Simulation summary

TiSn2S2TeSe3 (Cm)
functional: rev-vdW-DF2
remark: doubtful
E_mix (ref. TiSn2S2Se4 and TiSn2S2Te4, both C2/m): -4.084 meV per atom